Calculated properties

AM05 gives ordered Ba0.5Sr0.5Mg (P4/mmm, #123) a formation enthalpy of -0.04 eV per atom. HSE06 gives AgCu2SbTe4 (I-42m, #121) a formation enthalpy of -0.16 eV per atom. r²SCAN predicts that Ga5N2PAs2 (R3m, #160) has a formation enthalpy of -0.23 eV per atom. vdW-DF3-opt2 gives ZnCd2HgS3Se (Pm) a formation enthalpy of -0.56 eV per atom. SevenNet-l3i5 (machine-learned potential) gives tantalum tetraboride (P63/mmc, #194) a formation enthalpy of -0.26 eV per atom. PET-MAD-S 1.6 (machine-learned potential) predicts that Cu2ZnGeS3Te (Cm, #8) has a formation enthalpy of -0.47 eV per atom. vdW-DF-C09 predicts that NbReSeTe3 (P3m1, #156) has a formation enthalpy of -0.21 eV per atom. HSE06 gives cubic perovskite barium metasilicate a formation enthalpy of -2.56 eV per atom. In experiments on BaSiO3 (P212121), the formation enthalpy is -1623.6 kJ/mol (298 K).